## Pd2AuZn6 (space group P-62m, No. 189), neutral Pd vacancy (VPd), 27-atom cell
PBEsol results
density of states within about 0.4 eV of the Fermi energy: 0.327 states/eV per atom

## La2Cu2O5 (space group Pbam, No. 55)
PBEsol results
density of states within about 0.4 eV of the Fermi energy: 0.245 states/eV per atom